Simulation summary

[r2SCAN+rVV10] clean Si(001)-2×1, reaction Si3H8(g) → SiH(SiH3)2* + H* (dissociative adsorption; SiH(SiH3)2 goes to the Ge atom and H to the Si atom) at neighbouring atoms of two dimers in one row (bare Si and bare Ge), 2.36 nm² cell (remark: a state with two lone dangling bonds may have a lower, spin-polarized form): Si-Ge bond length of the newly formed bond in the product = 2.39 Å, H-Si bond length of the newly formed bond in the product = 1.49 Å
[r2SCAN+rVV10] bare germanium (001) wafer surface, 2×1 reconstructed, reaction SiHCl3(g) → SiHCl2* + Cl* (dissociative adsorption; the two halves go to the two atoms of one dimer) at whichever two nearby dimer atoms give the lowest path (bare Ge and bare Ge), 2.56 nm² cell: Si-Ge bond length of the newly formed bond in the product = 2.36 Å, Cl-Ge bond length of the newly formed bond in the product = 2.20 Å